Simulation summary

Sr6YMn(BO3)6 [P-1] by r2SCAN+U -> E_hull 0.0 meV atom⁻¹, D_calc 4.30 g cm⁻³